DFT results

compound & symmetry & case & expt. & theory & remark & result \\
\hline
R8 Sn & R-3 & - & Sn (tetragonal, I41/amd): shear modulus 18 GPa (298 K); Sn (β, I41/amd): Young's modulus 50 GPa & DFT-PBEsol & - & DOS within ~0.2 eV of E$_{F}$ 0.214 states/eV per atom; G$_{H}$ 19.00 GPa; VRH-averaged elastic modulus E 48.48 GPa; C11 67.67 GPa; C12 30.67 GPa; C13 20.06 GPa \\
hcp Zr & - & - & - & DFT-PBE & - & DOS within ~0.2 eV of E$_{F}$ 1.013 states/eV per atom; average band velocity magnitude at E$_{F}$ 2.909 10⁵ m/s; ħω_p (directional average) 4.129 eV; unscreened plasma energy in the basal plane 3.953 eV; unscreened plasma frequency along c 4.460 eV; product of resistivity and electron mean free path, averaged over directions 12.65 10⁻¹⁶ Ω m² \\
Mg7Li & P-6m2 & - & - & DFT-PBEsol & - & DOS within ~0.2 eV of E$_{F}$ 0.387 states/eV per atom \\
RhCuAl4 & P4/mmm & at 2.5 GPa & - & PW91 & - & DOS within ~0.2 eV of E$_{F}$ 0.472 states/eV per atom \\
β-Mo$_{2}$N & - & ε$_{biax}$ = +1% in the (110) plane & - & DFT-PBE & - & DOS within ~0.2 eV of E$_{F}$ 0.718 states/eV per atom; strain energy per atom 3.388 meV/atom; ⟨σ$_{∥}$⟩ (tension positive) 4.666 GPa \\
MnFePtPd & Pmmm & - & - & DFT-PBE & not the ground state & DOS within ~0.2 eV of E$_{F}$ 1.040 states/eV per atom; average band velocity magnitude at E$_{F}$ 3.083 10⁵ m/s; spin polarisation of the electronic states near the Fermi level -57.21 %; maximum site-projected spin moment 3.571 μ_B \\
Ti$_{2}$InC MAX phase & - & ε$_{biax}$ = +0.75% in the (11$\bar{2}$0) plane & - & DFT-PBEsol & - & DOS within ~0.2 eV of E$_{F}$ 0.311 states/eV per atom; strain energy per atom 1.484 meV/atom; ⟨σ$_{∥}$⟩ (tension positive) 2.284 GPa \\
Sr$_{2}$Sn$_{2}$Se$_{3}$Te$_{3}$ & Cm & - & - & DFT-PBEsol & - & DOS within ~0.2 eV of E$_{F}$ 0.186 states/eV per atom \\
TaVSe$_{5}$ & I4mm & under 1.5 GPa pressure & - & DFT-PBEsol & - & DOS within ~0.2 eV of E$_{F}$ 0.639 states/eV per atom \\
B2 TiAl & Pm$\bar{3}$m & - & - & DFT-PBEsol & - & DOS within ~0.2 eV of E$_{F}$ 1.165 states/eV per atom; average band velocity magnitude at E$_{F}$ 2.717 10⁵ m/s; ΔE relative to P3m1 -166.5 meV/atom \\
ZrHf$_{2}$NbN$_{4}$ & Cmmm & - & - & DFT-PBE & - & DOS within ~0.2 eV of E$_{F}$ 0.382 states/eV per atom \\
NbZrSi$_{4}$ & F222 & under 2.5 GPa pressure & - & DFT-PBE & - & DOS within ~0.2 eV of E$_{F}$ 0.223 states/eV per atom \\
WP$_{2}$ & Cmc2$_{1}$ & ε_[010] = +2%, uniaxial & - & DFT-PBE & - & DOS within ~0.2 eV of E$_{F}$ 0.191 states/eV per atom; strain energy per atom 6.689 meV/atom; uniaxial stress (tension positive) 7.091 GPa \\
CoFe & Amm2 & - & Fe0.5Co0.5 (alloy): ordered moment 2.9 μB (for Fe, neutron diffraction) & DFT-r2SCAN & - & DOS within ~0.2 eV of E$_{F}$ 0.524 states/eV per atom; spin polarisation of the electronic states near the Fermi level -52.18 %; maximum site-projected spin moment 2.850 μ_B \\
TiAgAl$_{2}$ & P4/mmm & under 1.5 GPa pressure & - & DFT (LDA) & - & DOS within ~0.2 eV of E$_{F}$ 0.473 states/eV per atom; average band velocity magnitude at E$_{F}$ 4.638 10⁵ m/s \\
TaWCo$_{6}$ & P$\bar{6}$m2 & - & - & rSCAN & - & DOS within ~0.2 eV of E$_{F}$ 0.871 states/eV per atom \\
Ag$_{2}$Cu$_{3}$AuSn$_{2}$ & Pm & (001) in-plane biaxial strain of +1%, no out-of-plane cell relaxation & - & DFT (LDA) & - & DOS within ~0.2 eV of E$_{F}$ 0.275 states/eV per atom; strain energy per atom 2.510 meV/atom; ⟨σ$_{∥}$⟩ (tension positive) 2.686 GPa \\
hcp Ag & P6$_{3}$/mmc & (0001) in-plane biaxial strain of -3%, no out-of-plane cell relaxation & - & LDA (VWN) & doubtful & DOS within ~0.2 eV of E$_{F}$ 0.282 states/eV per atom \\
GeSi$_{6}$C & Pm & - & - & DFT-PBEsol & doubtful & DOS within ~0.2 eV of E$_{F}$ 0.116 states/eV per atom \\
B1 LaS & - & under 1.5 GPa pressure & - & DFT-PBE & - & DOS within ~0.2 eV of E$_{F}$ 0.456 states/eV per atom; average band velocity magnitude at E$_{F}$ 8.768 10⁵ m/s \\
Nb2W2Mo & C2/m & -3% biaxial strain in the (001) plane, other dimensions held & - & DFT-PBEsol & - & DOS within ~0.2 eV of E$_{F}$ 0.489 states/eV per atom; strain energy per atom 56.67 meV/atom; ⟨σ$_{∥}$⟩ (tension positive) -20.20 GPa \\
Zr2TiN3 & P-3m1 & -1.5% biaxial strain in the (0001) plane, other dimensions held & - & DFT-PBEsol & - & DOS within ~0.2 eV of E$_{F}$ 0.329 states/eV per atom; strain energy per atom 10.09 meV/atom; ⟨σ$_{∥}$⟩ (tension positive) -9.898 GPa \\
CaHfH$_{6}$ & C2/m & in the SrHfH$_{6}$ lattice & - & DFT (LDA) & doubtful & DOS within ~0.2 eV of E$_{F}$ 0.024 states/eV per atom \\
NbSnS$_{2}$Se$_{2}$ & Cm & +3.6% shear deformation between [010] and [100] & - & PBE+D3(BJ) & - & DOS within ~0.2 eV of E$_{F}$ 0.357 states/eV per atom; strain energy per atom 1.477 meV/atom; shearing stress (τ) 0.805 GPa \\